DFT results

DFT (PBEsol) gives an isolated Cu adatom at an Bi-alloyed A-type step edge on Cu(111) (Bi in alternate edge sites) (remark: the adatom is metastable, as it's lower once it enters or rearranges the surface; the added element's arrangement is assumed) an energy at the step's foot relative to the terrace of -0.509 eV.
DFT (PBEsol) predicts that an isolated Rh adatom at an Mn-alloyed A-type step edge on Rh(111) (Mn in alternate edge sites) (remark: the adatom is metastable, as it's lower once it enters or rearranges the surface; the added element's arrangement is assumed) has an energy at the step's foot relative to the terrace of -1.268 eV.
RPBE predicts that an isolated Ru adatom at the B-type step of Ru(0001), triangular microfacet, with every third step-edge site occupied by Co (remark: functionals disagree on its spin; the added element's arrangement is assumed) has an energy at the step's foot relative to the terrace of -0.401 eV.
r2SCAN+rVV10 gives an Al monomer at a close-packed step on Mo(110) (remark: the slab's magnetism may be an artefact) an energy at the step's foot relative to the terrace of -0.849 eV.